Calculated properties

formula & symmetry & functional & elastic Debye temperature [K] \\
\hline
ZnCdMg$_2$O$_4$ & R3m, no. 160 & GGA-PBEsol & 555.4 \\